AgMgCrF6 (P-31c, trigonal); r2SCAN+U; onset of opposite-spin states below the top of the valence band: 0.08 eV; energy separation between the spin-up and spin-down conduction band minima: 0.40 eV
KMo3O6(PO4)2 (P21/m); r2SCAN+U; onset of opposite-spin states below the top of the valence band: 1.14 eV; energy separation between the spin-up and spin-down conduction band minima: 0.08 eV
K2UBr2Cl4 (C2/m, monoclinic); r2SCAN+U; onset of opposite-spin states below the top of the valence band: 1.12 eV; energy separation between the spin-up and spin-down conduction band minima: 0.99 eV
GdBiF6 (Amm2); r2SCAN; onset of opposite-spin states below the top of the valence band: 0.03 eV; energy separation between the spin-up and spin-down conduction band minima: 0.09 eV
V2WBr12 (C2/m); r2SCAN+U+rVV10; onset of opposite-spin states below the top of the valence band: 0.35 eV; energy separation between the spin-up and spin-down conduction band minima: 0.05 eV
Na2FeTcF8 (Cmmm, orthorhombic); r2SCAN+U; onset of opposite-spin states below the top of the valence band: 1.17 eV; energy separation between the spin-up and spin-down conduction band minima: 1.33 eV
KVHBP2O9 (P-1, triclinic); r2SCAN+U; onset of opposite-spin states below the top of the valence band: 1.79 eV; energy separation between the spin-up and spin-down conduction band minima: 1.31 eV
AcNpO4 (C2/c, monoclinic); r2SCAN+U; onset of opposite-spin states below the top of the valence band: 1.04 eV; energy separation between the spin-up and spin-down conduction band minima: 0.61 eV
Rb3Ni2PaO6 (C2/m); r2SCAN+U; onset of opposite-spin states below the top of the valence band: 0.27 eV; energy separation between the spin-up and spin-down conduction band minima: 0.01 eV
C8H12N2NiO4S2 (P2_1, monoclinic); r2SCAN+rVV10; onset of opposite-spin states below the top of the valence band: 0.41 eV; energy separation between the spin-up and spin-down conduction band minima: 0.57 eV
GdBi3V4O16 (C222, orthorhombic); r2SCAN; onset of opposite-spin states below the top of the valence band: 0.01 eV; energy separation between the spin-up and spin-down conduction band minima: 0.00 eV
Ba2CuF6 (Cmce); r2SCAN+U; onset of opposite-spin states below the top of the valence band: 0.23 eV; energy separation between the spin-up and spin-down conduction band minima: 3.08 eV
CsPuBr2Cl6 (P-1, triclinic); r2SCAN+U; onset of opposite-spin states below the top of the valence band: 0.02 eV; energy separation between the spin-up and spin-down conduction band minima: 0.83 eV
SrCoO3 (P6_3/mmc, hexagonal); r2SCAN+U; onset of opposite-spin states below the top of the valence band: 0.33 eV; energy separation between the spin-up and spin-down conduction band minima: 0.31 eV
CoCrCl6 (C2); r2SCAN+U+rVV10; onset of opposite-spin states below the top of the valence band: 0.26 eV; energy separation between the spin-up and spin-down conduction band minima: 0.11 eV
Fe2TiO5 (P1, triclinic); r2SCAN+U; onset of opposite-spin states below the top of the valence band: 0.06 eV; energy separation between the spin-up and spin-down conduction band minima: 0.26 eV